| crystal | symmetry | case | method | remark | result |
|---|---|---|---|---|---|
| tetragonal CaPtAsN | P4/nmm | - | PET-OMat-S (machine-learned potential) | - | formation energy -0.6 eV per atom |
| MgCdHg3S5 | R3m | -1.5% biaxial strain in the (10-10) plane | DFT-PBEsol | doubtful: the gap is so narrow that the bands may be crossed or inverted | calculated band gap 0.1 eV |
| tetragonal ordered Cs0.5Rb0.5LiS | P4mm | - | DFT-HSE06 | - | calculated smallest direct gap 3.798 eV |
| tetragonal ordered Mo0.5W0.5O2 | P4/mmm | - | optB88-vdW | doubtful: a missing or small moment may come from starting with too little spin, or none | magnetic moment 0.0 μB per atom |